Computed values

| crystal | space group | system | method | remark | result |
|---|---|---|---|---|---|
| Y3Pd12Bi | P4/mmm | neutral Pd monovacancy (site 5 of 5), supercell size: 32 atoms, reference: pure elements | mBEEF | doubtful: it includes the strain energy of another functional's geometry | ΔEf 1.09 eV |
| RbTe | P-62m | Bi on the Te site (site 2 of 2), 1 in every 18 substituted | r²SCAN | - | lattice constant a 10.08 Å; cell parameter along the c axis 6.634 Å; mean dopant–nearest-neighbour distance 2.961 Å; relative variation of the volume per atom 0.512 % |